* Ca2S4Si (space group P2_1/m), in the Sr2SiS4 lattice: MS-B86bl conduction-band effective mass 0.93 m0
* α-NiMoO4 (space group C2/m), +2.4% biaxial strain in the (100) plane, other dimensions held: PBEsol conduction-band effective mass 1.88 m0
* P4S9 (space group P2_1/c), -1% [100] uniaxial strain: r2SCAN+D4 (remark: doubtful) conduction-band effective mass 1.55 m0
* N2Si (space group Pa-3), +1.2% [001] uniaxial strain: HSE06 conduction-band effective mass 0.60 m0